Calculated properties

At the r2SCAN level, a V_Sn× center (site 1 of 3) in CdSn3Zn2O6 (Pm, #6) (24-atom host supercell) shows a calculated widest DOS gap near the Fermi level E_F of 0.765 eV and a calculated HOMO-LUMO energy gap ΔE_HL of 0.765 eV.